Task: estimate the ωB97X-D3(BJ) result for the gas-phase NbBr5···Al(C2H5)3 adduct formed prior to ligand exchange to Nb(C2H5)Br4 and Al(C2H5)2Br (calculated as a singlet).
Answer: Nb-Br distance (bond that the reaction breaks) 2.56 Å, Nb-Br Mayer bond order (bond that the reaction breaks) 0.89, Al-C distance (bond that the reaction breaks) 2.00 Å, Al-C Mayer bond order (bond that the reaction breaks) 0.87, Nb-C distance (bond that the reaction forms) 2.78 Å and Nb-C Mayer bond order (bond that the reaction forms) 0.30

Q: What does r2SCAN with HSE06 band edges give for a substitutional Ge impurity at the Be site in wurtzite BeO (under the most favourable growth conditions for the dopant, Δμ_Ge = 0 eV and Δμ_Be = -3.18 eV relative to the elemental phases) (remark: not checked against measurements)?
A: The formation energy with Fermi level at valence band top (charge +1) is 0.31 eV, the formation energy with Fermi level at valence band top (charge 0) is 5.34 eV, the formation energy with Fermi level at valence band top (charge -1) is 12.81 eV and the formation energy with Fermi level at valence band top (charge -2) is 20.67 eV.

Task: estimate the r2SCAN+rVV10 result for one H2O molecule in amorphous Al2O3 network (most stable site in a single supercell, center 2.35 Å from the nearest unperturbed host atom, shortest guest–host distance d(H–O) = 1.59 Å) (remark: not checked against measurements; a learned potential made the glass; bonds of the glass change; for the intact gas, which may also react with the glass).
Answer: solution energy (from the free gas, negative if bound) -0.87 eV and zero-point correction to the solution energy 0.12 eV

Task: estimate the r2SCAN+rVV10 result for t-HfO2:Al (P42/nmc) with 6.25% Al on the cation sublattice and 1.56% charge-compensating V_O on the O sublattice (lattice-matched to the polar phase's (111) plane under +1% biaxial strain, own minimum-energy orientation, cation disorder from a single Hf30Al2O63 SQS) (remark: the tetragonal cell is distorted, and is tetragonal only on average).
Answer: mean Bader charge of Al 2.58 e, mean Bader charge of Hf 2.73 e and mean Bader charge of O -1.38 e

Q: What does scalar-relativistic r2SCAN give for an isolated pair of neutral Cl and Au atoms (lowest electronic state found, classical scattering by the repulsive part of the potential, Cl striking Au at rest, by laboratory energy) (remark: not checked against measurements)?
A: The nuclear stopping cross section (at 118 eV) is 127 eV Å², the nuclear stopping cross section (at 354 eV) is 242 eV Å², the nuclear stopping cross section (at 1180 eV) is 444 eV Å² and the nuclear stopping cross section (at 3540 eV) is 684 eV Å².

Q: What does PBEsol ΔSCF on r2SCAN+rVV10 geometries give for a C atom (bonded to 3 F and C) of intact adsorbed CF3COOH on bare NiAl(110) (coverage 1.08 per nm²) (remark: not checked against measurements)?
A: The core-level C 1s binding-energy shift (relative to C bonded to 3 F and C in gaseous CF3COOH, after adding the adsorbate-free surface's work function) is -2.83 eV.

Task: estimate the transition-state theory on r2SCAN+rVV10 result for the reaction Ti-O + H2O → Ti-OH + H-O of one molecule with one Ti-O bond in amorphous SrTiO3 network (attack on Ti in one TiO4 unit, breaking a representative 1.87 Å bond to O with 2 Ti and 2 Sr neighbors at 89°, 91° and 136° to that bond) (remark: not checked against measurements; a learned potential made the glass; other bonds change too; may be several orders of magnitude too high; the search is unsure in glasses with a metal; rough, as the saddle's unstable mode wasn't resolved; leaves out any barrier to the bond's final parting; a higher saddle may lie on the way; no tunnelling or back reaction).
Answer: log10 of the rate per bond in s⁻¹ (in equilibrium with the gas at 1 bar, 25 °C) -2.0

Task: estimate the HSE06 + Boltzmann transport with a constant relaxation time result for orthorhombic TaCoSi (Pnma, #62) (crystal structure from r2SCAN, cell edges b, a, c in order of increasing length) (remark: the same calculation in r2SCAN missed its lab check on Hall coefficients for a constant mean free path; the mean Hall coefficient's sign depends on the scattering that is assumed).
Answer: ordinary weak-field Hall coefficient at 295 K (negative if electron-like) (field along a) -30.3 ×10⁻¹⁰ m³/C, ordinary weak-field Hall coefficient at 295 K (negative if electron-like) (field along b) 1.34 ×10⁻¹⁰ m³/C, ordinary weak-field Hall coefficient at 295 K (negative if electron-like) (field along c) -12.9 ×10⁻¹⁰ m³/C and ordinary weak-field Hall coefficient at 295 K (negative if electron-like) (averaged over directions) -13.9 ×10⁻¹⁰ m³/C

Q: What does PBEsol on HSE06 geometries give for Re on Si's site in α-quartz SiO2 (P3221) (charge -1, spin 2, about C2 symmetry, nucleus: O with 2 Si at 1.59 to 1.62 Å, 3.55 Å from the atom with the most spin, mean of 2 alike) (remark: the ground state is unsure)?
A: The isotropic ¹⁷O hyperfine coupling a is -1.26 MHz, the axial ¹⁷O hyperfine coupling b (A∥ = a + 2b) is -0.24 MHz, the quadrupole coupling eQVzz/h of ¹⁷O is -5.47 MHz and the net spin on the atom (in its Voronoi cell) is 0.008 electrons.

Task: estimate the r2SCAN ΔSCF on r2SCAN+rVV10 geometries result for a surface Si atom (bonded to 3 Co and 2 Si, and to Zn of the adsorbate; level with the adsorbate-free surface's top heavy atom; one of 3 alike) beside reacted ZnEt2 (split into C2H5Zn (on Co and Si) and C2H5 (on Si)) on bare CoSi2(111), ending in a Si-Co-Si trilayer (coverage 0.91 per nm²) (remark: its lab check passed, but had no case like this; other products may be lower).
Answer: core-level Si 2p3/2 binding energy (from the Fermi level, calibrated to one measured line) 98.64 eV, core-level Si 2p3/2 binding-energy shift (relative to the substrate's own line) -0.75 eV, initial-state part of the Si 2p3/2 shift (relative to the substrate's own line) -0.48 eV and final-state (screening) part of the Si 2p3/2 shift (relative to the substrate's own line) -0.27 eV

Task: estimate the rev-vdW-DF2//r2SCAN+rVV10 result for HCl-exposed a-HfO2 (initially 6.7 OH/nm²), HCl uptake 6.7 nm⁻² (1.20 nm² surface cell) (remark: a rebuilt layer, which a real surface needn't reach; one patch of a glass that a learned potential made).
Answer: shift of the vacuum level from the unmodified surface (against the potential deep in the slab) 1.52 eV

Task: estimate the RPBE//rev-vdW-DF2 result for CH3C(CH)CH2 on Ru(10-15) (remark: the same calculation in rev-vdW-DF2 missed its lab check).
Answer: formation energy (against CH4(g) and H2(g)) 3.75 eV